Computed values

Task: estimate the DFT-r2SCAN result for Al4PtPd3Y2 in P-4m2, no. 115.
Answer: states at Fermi level with spin-orbit coupling 0.67 per eV per atom